Computed values

Q: What does r²SCAN give for LiBH4 in Pnma?
A: The distance to the next valence band is 0.06 eV.

Q: What does r²SCAN give for BaInSn in Imm2?
A: The energy of formation is -0.7 eV/atom.

Q: What does r2SCAN+rVV10 give for Cs2MnU2Te6 in C2/m?
A: The band centre from the Fermi level (filled shells, U 5f) is -0.82 eV, the electrons per atom (filled shells, Te 5s) is 1.7, the band centre from the Fermi level (filled shells, Te 5s) is -10.74 eV, the electrons per atom (filled shells, Te 5p) is 4.6 and the band centre from the Fermi level (filled shells, Te 5p) is -2.25 eV.

Task: estimate the r²SCAN result for SrLa2Si2 in P4/mbm.
Answer: mean Bader charge (Sr) 1.15 e, mean Bader charge (La) 1.15 e and mean Bader charge (Si) -1.60 e

Q: What does r²SCAN give for Ca2InGaF8 in P2/m?
A: The hole mass (at 3° from c) is 1.4 m_e, the hole mass (along b) is 2.1 m_e and the hole mass (at 3° from the normal to the bc plane) is 15 m_e.

Task: estimate the r²SCAN result for Na5HF4 in R-3m.
Answer: nearest neighbours (Na–F) 2.30 Å and nearest neighbours (Na–H) 2.35 Å

Task: estimate the r²SCAN result for RhPtZn in Cm.
Answer: reflectance (450 nm) 61 %, reflectance (550 nm) 67 %, reflectance (633 nm) 69 % and reflectance (650 nm) 70 %

Task: estimate the r²SCAN result for ordered Hf0.5Ti0.5Pd2 in C2/m.
Answer: interband ε2 (3 eV) 20 and interband ε2 (5 eV) 11

Task: estimate the r²SCAN result for MgCo2Ga3 in Cmcm.
Answer: resistivity times mean free path along worst axis 18.8 ×10⁻¹⁶ Ω m²

Task: estimate the r²SCAN result for Hf3Fe2Si3 in Cmcm.
Answer: mean Bader basin volume (Hf) 14.4 Å³, mean Bader basin volume (Fe) 13.6 Å³ and mean Bader basin volume (Si) 17.7 Å³

Q: What does r2SCAN+rVV10 shifted to the HSE06 gap give for Cs2GeCl5F in I4mm?
A: The refractive index at long wavelengths is 1.70, the electronic permittivity is 2.91, the refractive index at 589 nm is 1.73, the birefringence at long wavelengths is 0.025, the birefringence at 589 nm is 0.028 and the Abbe number is 39.

Task: estimate the r²SCAN result for LaZnIn3 in I4mm.
Answer: energy of formation -0.5 eV/atom